Calculated properties

Q: What does r²SCAN with HSE06's shift give for amorphous Zn₃₃.₉Hf₁₀.₇O₅₅.₄ (remark: a learned potential made the glass)?
A: The index of refraction (n) for 633 nm light is 2.005.

Q: What does r²SCAN with HSE06's shift give for amorphous Zn68Ge26In6 oxide (remark: a learned potential made the glass)?
A: The index of refraction (n) for 633 nm light is 1.922.

Task: estimate the r²SCAN with HSE06's shift result for amorphous B₃N₂ (mass density 2.853 g cm⁻³) (remark: a learned potential made the glass; this method failed a lab check: refractive index).
Answer: index of refraction (n) for 633 nm light 2.734

Task: estimate the r²SCAN with HSE06's shift result for amorphous Si₀.₃₃₃C₀.₆₆₇:H (40 at.% H, mass density 2.395 g cm⁻³) (remark: a learned potential made the glass; this method failed a lab check: refractive index).
Answer: index of refraction (n) for 633 nm light 2.304

Q: What does r²SCAN with HSE06's shift give for amorphous BCN:H (22 at.% B, 8 at.% C, 22 at.% N and 48 at.% H, mass density 2.335 g cm⁻³) (remark: a learned potential made the glass; this method failed a lab check: refractive index)?
A: The index of refraction (n) for 633 nm light is 2.072.

Q: What does r²SCAN with HSE06's shift give for amorphous Zn75W20Mg5 oxide (remark: a learned potential made the glass)?
A: The index of refraction (n) for 633 nm light is 1.979.

Task: estimate the r²SCAN with HSE06's shift result for amorphous B35N35H30 at 2.895 g/cm³ (remark: a learned potential made the glass; this method failed a lab check: refractive index).
Answer: index of refraction (n) for 633 nm light 2.150

Q: What does r²SCAN with HSE06's shift give for amorphous Zn68Ga20In12 oxide (remark: a learned potential made the glass)?
A: The index of refraction (n) for 633 nm light is 2.026.